DFT results

* Ba2Sr2Pd (space group P4/mmm), neutral interstitial N, calculated in a cell of 30 atoms: LDA electronic density of states near the Fermi level (within about 0.4 eV) 0.650 states/eV per atom
* HfPdGa (space group P-62c), In-for-Pd substitution (10-fold site), 1 of 12 replaced: HSE electronic density of states near the Fermi level (within about 0.4 eV) 0.254 states/eV per atom
* Ti5Se4 (space group I4/m), Cd-for-Ti substitution (7-fold site), 1 of 15 replaced: r²SCAN+SOC electronic density of states near the Fermi level (within about 0.4 eV) 0.716 states/eV per atom
* Ge2SiC (space group R3m), Ga substituting for Si (next to 3 C and 1 Si), 25% Ga: optB86b-vdW electronic density of states near the Fermi level (within about 0.4 eV) 0.165 states/eV per atom
* Ta2Ru3Co3 (space group P-4m2), Pt-for-Co substitution (next to 4 Co, 4 Ru and 4 Ta), 1 of 12 replaced: r²SCAN electronic density of states near the Fermi level (within about 0.4 eV) 0.975 states/eV per atom
* Pt4S2Se3Te3 (space group Pm), neutral missing Se atom (site 1 of 3), calculated in a cell of 24 atoms: LDA electronic density of states near the Fermi level (within about 0.4 eV) 0.332 states/eV per atom
* Nb4O5 (space group P42/nmc), N substituting for O (site 1 of 2), 10% N: GGA-PBEsol electronic density of states near the Fermi level (within about 0.4 eV) 0.356 states/eV per atom
* CuMnZrS4 (space group Imma), neutral Zr vacancy, 28-atom cell: r²SCAN electronic density of states near the Fermi level (within about 0.4 eV) 0.389 states/eV per atom, electron spin polarization in an energy window around E_F 66.72 %, cell spin magnetic moment 12.01 μB, largest atomic spin magnetic moment 3.589 μB
* Ag6Al5 (space group Cm): HSE electronic density of states near the Fermi level (within about 0.4 eV) 0.276 states/eV per atom
* Pt5Ni3Cu8 (space group C2/m): r²SCAN+SOC electronic density of states near the Fermi level (within about 0.4 eV) 0.706 states/eV per atom
* Sr2Zn4GaSn3 (space group P-4m2), neutral missing Zn atom (site 3 of 3), calculated in a cell of 30 atoms: GGA-PBEsol electronic density of states near the Fermi level (within about 0.4 eV) 0.317 states/eV per atom
* Heusler MnCo2Ge, Ta-for-Ge substitution, 25% Ta substitution: HSE electronic density of states near the Fermi level (within about 0.4 eV) 0.385 states/eV per atom, electron spin polarization in an energy window around E_F -32.26 %, cell spin magnetic moment 22.06 μB, largest atomic spin magnetic moment 3.777 μB
* MgY2Rh (space group P4/mmm): r²SCAN electronic density of states near the Fermi level (within about 0.4 eV) 0.699 states/eV per atom
* Ti2Al3 (space group P4/m), Ge-for-Al substitution (next to 6 Al and 6 Ti), 1 of 24 replaced: r²SCAN electronic density of states near the Fermi level (within about 0.4 eV) 0.549 states/eV per atom
* Sc3Ir2NiSn3 (space group P-62m): r²SCAN+rVV10 (remark: doubtful) electronic density of states near the Fermi level (within about 0.4 eV) 0.265 states/eV per atom
* Mn4AlSnC2 (space group P-6m2), neutral missing Al atom, calculated in a cell of 32 atoms: HSE (remark: not the ground state) electronic density of states near the Fermi level (within about 0.4 eV) 0.343 states/eV per atom, electron spin polarization in an energy window around E_F 10.16 %, largest atomic spin magnetic moment 3.269 μB
* TaMo2SeS5 (space group Cm): r²SCAN+D3(BJ) electronic density of states near the Fermi level (within about 0.4 eV) 0.294 states/eV per atom, formation energy referenced to the Cm phases of TaMo2Se6 and TaMo2S6 -2.411 meV atom⁻¹
* CoPd7 (space group C2/m): HSE electronic density of states near the Fermi level (within about 0.4 eV) 0.509 states/eV per atom, electron spin polarization in an energy window around E_F -48.20 %, largest atomic spin magnetic moment 2.565 μB
* HfPd6In (space group P4/mmm), neutral In antisite on the Pd site (next to 4 In and 8 Pd), calculated in a cell of 32 atoms: GGA-PBEsol electronic density of states near the Fermi level (within about 0.4 eV) 0.204 states/eV per atom
* Nb2V3Ru (space group Cmmm): r²SCAN electronic density of states near the Fermi level (within about 0.4 eV) 0.942 states/eV per atom, formation energy referenced to the Cmmm phases of Nb5Ru and V5Ru 57.21 meV atom⁻¹
* Sn3Si7 (space group Imm2): HISS electronic density of states near the Fermi level (within about 0.4 eV) 0.044 states/eV per atom
* FeCo3 (space group I4/mmm), neutral missing Fe atom, calculated in a cell of 32 atoms: HSE electronic density of states near the Fermi level (within about 0.4 eV) 0.257 states/eV per atom, electron spin polarization in an energy window around E_F -20.21 %, cell spin magnetic moment 66.48 μB, largest atomic spin magnetic moment 3.264 μB
* RhSn2 (space group I4/mcm), Cd substituting for Sn, 1 in 16: r²SCAN electronic density of states near the Fermi level (within about 0.4 eV) 0.386 states/eV per atom
* Pd4AuZn5 (space group P4/mmm): r²SCAN electronic density of states near the Fermi level (within about 0.4 eV) 0.262 states/eV per atom
* Au12AgIn3 (space group Amm2), neutral Au antisite on the In site (site 2 of 2), calculated in a cell of 32 atoms: HSE electronic density of states near the Fermi level (within about 0.4 eV) 0.252 states/eV per atom
* TaSn3SSe7 (space group Pm), neutral interstitial O, calculated in a cell of 24 atoms: HSE06+D3(BJ) electronic density of states near the Fermi level (within about 0.4 eV) 0.093 states/eV per atom
* NbWB (space group P21/m): GGA-PBEsol electronic density of states near the Fermi level (within about 0.4 eV) 0.312 states/eV per atom
* Ti2Al (space group P-62m): HSEsol electronic density of states near the Fermi level (within about 0.4 eV) 0.443 states/eV per atom
* Sn6Ge14As (space group Cm), mid pair: HSE electronic density of states near the Fermi level (within about 0.4 eV) 0.170 states/eV per atom
* CsRu2As2 (space group I4/mmm): optB88-vdW electronic density of states near the Fermi level (within about 0.4 eV) 0.755 states/eV per atom
* Ti3Ir2Sn3 (space group P-62m), W substituting for Ti, 1 in 9: SCAN (remark: doubtful: the average over energy may be far from the value at the Fermi level itself, and can even change the other way) electronic density of states near the Fermi level (within about 0.4 eV) 0.650 states/eV per atom
* Hf8C2N3 (space group C2/m), neutral missing N atom (site 1 of 2), calculated in a cell of 26 atoms: LDA electronic density of states near the Fermi level (within about 0.4 eV) 0.517 states/eV per atom